## Al₃PBi₂ (P3m1, #156)
PBEsol results
bulk modulus B: 52 GPa

## SiC (silicon carbide) (Imm2, #44)
evGW0@r²SCAN results
calculated bandgap: 1.23 eV
experiment: SiC (phase not stated): band gap 3.26 eV

## Ti-Ir-Ni-Al compound Ti₃Ir₂NiAl₃ (P6̄2m, #189), +1.5% biaxial strain in the (0001) plane
WC results
calculated bandgap: 0.00 eV

## PdPtH6 (R-3)
mBEEF results
cell volume per atom: 9.1 Å³ per atom